DFT results

r²SCAN+rVV10 predicts that Sr2SBr2 in R-3m has a ρ_calc of 3.745 g/cm3, a mean NN distance of 3.028 Å, a unit cell dimension a of 4.383 Å, a c-axis lattice parameter of 29.36 Å and a mean bond length between the Sr site and its 6 nearest neighbours of 3.037 Å.
PET-OMat-S (machine-learned potential) predicts that Co6Pd in C2/m, No. 12 has a formation energy of 0.05 eV/atom.